Compound; Space group; System; Theory; Remark; Result
TiAl; P4/mmm; Cl migration by the interstitial mechanism, at the highest saddle for diffusion in three dimensions, Cl next to 3 Al and 3 Ti, host Al/Ti displaced off the lattice sites; r2SCAN; run without spin, though r2SCAN would give the crystal moments; "vibrational quantum of Cl for the lower of two modes orthogonal to the reaction coordinate (rigid host) 24 meV; vibrational quantum of Cl for the higher of two modes orthogonal to the reaction coordinate (rigid host) 58 meV"
Nb2N; P-31m, no. 162; one Cl atom captured by the N monovacancy, minimum-energy V_N site, Cl neighbors: 6 Nb; r2SCAN; -; "Cl vibrational energy ħω (lowest of three modes, frozen host lattice) 45 meV; ħω_2 of Cl in the frozen host (ω1 ≤ ω2 ≤ ω3) 45 meV; highest vibrational mode energy ħω of Cl (host atoms fixed) 45 meV"